Computed values

Task: estimate the DFT (r2SCAN) result for orthorhombic magnesium phosphide (MgP2) in Pna21.
Answer: E_form -0.5 eV per atom

Q: What does r2SCAN+U give for orthorhombic titanium vanadium oxide (Ti2VO4) in Fdd2?
A: The D_calc is 4.71 g/cc and the energy above the convex hull of competing phases is 49 meV atom⁻¹.

Task: estimate the DFT (r2SCAN) result for the (101) face of tetragonal Ca5Sb3O in I4/mcm.
Answer: work function φ 2.6 eV

Q: What does DFT (r2SCAN) give for orthorhombic molybdenum chromium aluminum boride (MoCrAl2B2) in Amm2?
A: The D_calc is 5.68 g/cc, the energy above the convex hull of competing phases is 31 meV atom⁻¹, the cohesive energy is 5.16 eV per atom and the Fermi-level density of states is 0.24 per eV per atom.